Simulation summary

Calculations on the recoil ejection of HfF5 from the surface of surface of amorphous HfO2, initially bare, where 5.0 O per nm² are each replaced by 2 F (outward-normal kick to the whole HfF5 group incl. shared ligands, 1 Hf-F and 4 F-Hf bonds to the surface, Hf 1.87 Å below the highest atom, 1.19 nm² cell, 0 K, single trajectory at 13.05 eV recoil) with r2SCAN molecular dynamics (remark: a learned potential made the glass) yield a HfF5 height at 17.03 fs relative to its initial position of 0.50 Å, a HfF5 height at 38.03 fs relative to its initial position of 1.05 Å, a HfF5 height at 59.03 fs relative to its initial position of 1.53 Å, a HfF5 height at 82.43 fs relative to its initial position of 2.04 Å, a HfF5 height at 106.57 fs relative to its initial position of 2.53 Å and a HfF5 height at 130.6 fs relative to its initial position of 3.00 Å.

With RPBE on r2SCAN geometries, we obtain for scandium impurity atoms dissolved in TiB2 (space group P6/mmm) (chemical-potential range limited by precipitation of the pure elements or by vacancies forming spontaneously, without other compounds as competing phases) (remark: the same calculation in r2SCAN missed its lab check; may not be converged with the cell's size; this route is in doubt) an equilibrium activation energy Q for diffusion via Ti vacancies in the Ti-rich limit, measured from its lowest-energy site of 10.78 eV and an activation energy for Ti-vacancy-mediated diffusion at equilibrium under B-rich conditions, referenced to the most stable site of 7.67 eV.

Calculations on the band of the symmetric Al-O stretch of O bonded to three Al (mixed with the motion of the slab's own bonds; one mode per cell) at the reacting site after the step MoO2Cl2 → MoOCl2* + O* on bare aluminum (111) substrate (A_cell = 1.1 nm²) with r2SCAN+rVV10 (remark: such values missed their lab check in r2SCAN+rVV10; the product may have lower forms) yield a harmonic vibrational wavenumber ν̃ of 495 cm^-1.

Calculations on Rh on Ce's site in ceria (CeO2) (space group Fm-3m) with r2SCAN (remark: the spin is unsure) yield an unpaired electron count at charge +5 of 2, an unpaired electron count at charge +4 of 1, an unpaired electron count at charge +1 of 0.0, an unpaired electron count at charge 0 of 1, an unpaired electron count at charge -1 of 0.0 and an unpaired electron count at charge -3 of 0.0.

With optB88-vdW//rev-vdW-DF2, we obtain for AlH(CH3)2Cl(ads) → Al(CH3)2Cl(ads) + H(ads) on Al-terminated Al3Ta(110) (remark: the same calculation in rev-vdW-DF2 missed its lab check) an E_TS − E_IS, with the adsorbed reactant as initial state of 0.57 eV.

Calculations on bilayer GaSe-structure Ga2SSe in AbbA BccB stacking with S faces meeting at the interface (Se-Ga-Ga-S below, S-Ga-Ga-Se above) (bottom-up stacking notation, uppercase anions) with rev-vdW-DF2 (remark: not checked against measurements; sensitive to the choice of valence shells) yield a van der Waals gap (distance between facing atomic planes) of 3.092 Å.

Calculations on the reaction IrCl(CO)3* + H* → Ir(CO)3* + HCl* on Si-terminated IrSi(011) (axes b < a < c) precovered with 10.2 H per nm² (lateral cell area: 1.57 nm²) with optB88-vdW//rev-vdW-DF2 (remark: the same calculation in rev-vdW-DF2 missed its lab check on clean surfaces' barriers; the layer rearranges into a higher form than its reference, and a lower one may exist; only an estimate, as no saddle converged) yield an energy barrier measured from the isolated adsorbed reactants of 1.51 eV and a transition-state energy relative to that on the clean surface, both referenced to the gas phase of 1.33 eV.

With harmonic transition-state theory on rev-vdW-DF2, we obtain for the reaction N(CH3)2* → CH3NCH2* + H* on Si-terminated TaSi2(10-12) precovered with 11.8 Si per nm² (1.53 nm² cell) (remark: this method missed its lab check on clean surfaces' barriers) a log10 k_fwd (s⁻¹) at 200 °C of -0.7, a log10 k_fwd (s⁻¹) at 300 °C of 1.6, a log10 k_fwd (s⁻¹) at 400 °C of 3.3 and a log₁₀(k_−1/s⁻¹), reverse step, per site with θ = 1 for each reacting adsorbate, T = 300 °C of -0.5.

Calculations on the band of the antisymmetric deformation of CH3 bonded to Si (6 modes per cell) at the reacting site before the step O-SiMe3* + SiH2(NEt2)2 → O-SiH2(NEt2)* + SiMe3(NEt2) (earlier: SiMe3(NMe2) binds at O-H and loses NMe2 as HNMe2) on α-cristobalite SiO2(101) with 4.9 single silanols per nm² (1.6 nm² cell) with PBEsol (remark: such values missed their lab check in r2SCAN+rVV10) yield an intensity-weighted ⟨ν̃_harm⟩ of 1388 cm^-1.

Calculations on the reaction H2O* + O* → 2 OH* on Si-terminated Mo3Si(110) precovered with 11.8 O per nm² (lateral cell area: 1.35 nm²) with optB88-vdW//rev-vdW-DF2 (remark: the same calculation in rev-vdW-DF2 missed its lab check on clean surfaces' barriers; the surface itself rearranges; an adsorbed state may be short-lived; the layer has a lower arrangement that the search missed; the layer rearranges into a higher form than its reference, and a lower one may exist; a lower minimum lies just before the saddle; the top lies below the separated reactants or products) yield an energy barrier measured from the isolated adsorbed reactants of -0.09 eV.

With ωB97X-D3(BJ), we obtain for the gas-phase ligand exchange TiCpCl3 + Zn(C2H5)2 → Ti(C2H5)CpCl2 + Zn(C2H5)Cl a reaction entropy ΔS_r (298 K, 1 bar) of -20.6 J/(mol K) and a ΔZPE of reaction of 1.1 kJ mol⁻¹.

Calculations on Co on Zr's site in monoclinic ZrO2 (space group P21/c) (charge -2, spin 3/2, about C1 symmetry, nucleus: Zr with 7 O at 1.97 to 2.34 Å, 3.85 Å from the atom with the most spin) with r2SCAN on HSE06 geometries yield a spin-up minus spin-down electron count in the atom's Voronoi cell of 0.006 electrons.